Computed values

DFT-HSE06 predicts that the silver iron fluoride AgFe2F8 in C2/m has an ion-clamped dielectric constant of 3.01, a RI of 1.74, a refractive index anisotropy (Δn) of 0.244, a below-gap reflectance of 0.072 and an electronic dipole polarizability of 13.1 Å³ per formula unit.

DFT-HSE06 gives C2H9N4NaO3S in P-1 an ion-clamped dielectric constant of 2.49, a RI of 1.58, a refractive index anisotropy (Δn) of 0.194, a below-gap reflectance of 0.050 and an electronic dipole polarizability of 15.3 Å³ per formula unit.

r²SCAN and HSE06 predicts that Ag2Ru2O7 in C2/m has an ion-clamped dielectric constant of 8.02, an ε_0 − ε_∞ of 4.04, a RI of 2.83, a refractive index anisotropy (Δn) of 0.762, a below-gap reflectance of 0.229 and an electronic dipole polarizability of 28.3 Å³ per formula unit.

DFT-HSE06 gives the potassium dysprosium chloride KDy2Cl7 in P21/c an ion-clamped dielectric constant of 2.94, a RI of 1.71, a refractive index anisotropy (Δn) of 0.085, a below-gap reflectance of 0.069 and an electronic dipole polarizability of 24.9 Å³ per formula unit.

DFT-r2SCAN gives double perovskite UCaSr2O6 an ion-clamped dielectric constant of 3.79, an ε_0 − ε_∞ of 10.1, a RI of 1.95, a refractive index anisotropy (Δn) of 0.025, a below-gap reflectance of 0.103 and an electronic dipole polarizability of 17.5 Å³ per formula unit.

DFT-HSE06 predicts that the barium iridium fluoride BaIrF6 in R-3 has an ion-clamped dielectric constant of 2.60, a RI of 1.61, a refractive index anisotropy (Δn) of 0.062, a below-gap reflectance of 0.055 and an electronic dipole polarizability of 9.49 Å³ per formula unit.

DFT-HSE06 predicts that FeAl2SnO6 in P1 has an ion-clamped dielectric constant of 3.69, a RI of 1.92, a refractive index anisotropy (Δn) of 0.059, a below-gap reflectance of 0.099 and an electronic dipole polarizability of 11.2 Å³ per formula unit.

DFT-r2SCAN predicts that the magnesium vanadium nitride Mg2VN3 in Cmc21 has an ion-clamped dielectric constant of 5.69, an ε_0 − ε_∞ of 6.19, a RI of 2.39, a refractive index anisotropy (Δn) of 0.109, a below-gap reflectance of 0.167 and an electronic dipole polarizability of 10.5 Å³ per formula unit.

r²SCAN and r²SCAN+rVV10 predicts that the barium lanthanum aluminum sulfide Ba2LaAlS5 in Cmc21 has an ion-clamped dielectric constant of 4.88, an ε_0 − ε_∞ of 6.72, a RI of 2.21, a refractive index anisotropy (Δn) of 0.089, a below-gap reflectance of 0.142 and an electronic dipole polarizability of 33.0 Å³ per formula unit.

DFT-HSE06 gives the calcium nickel nitride Ca2NiN2 in I4/mmm an ion-clamped dielectric constant of 5.86, a RI of 2.42, a refractive index anisotropy (Δn) of 0.472, a below-gap reflectance of 0.172 and an electronic dipole polarizability of 11.3 Å³ per formula unit.

DFT-HSE06 predicts that the potassium yttrium fluoride K2YF5 in Pnma has an ion-clamped dielectric constant of 2.05, a RI of 1.43, a refractive index anisotropy (Δn) of 0.012, a below-gap reflectance of 0.031 and an electronic dipole polarizability of 7.88 Å³ per formula unit.

DFT-r2SCAN gives KBiSO4Cl2 in P212121 an ion-clamped dielectric constant of 2.99, an ε_0 − ε_∞ of 8.72, a RI of 1.73, a refractive index anisotropy (Δn) of 0.051, a below-gap reflectance of 0.071 and an electronic dipole polarizability of 17.0 Å³ per formula unit.